Simulation summary

Ru3Co5Ni2 [Cm, No. 8] by PBEsol -> mean distance from Ru to its 12 nearest neighbours 2.538 Å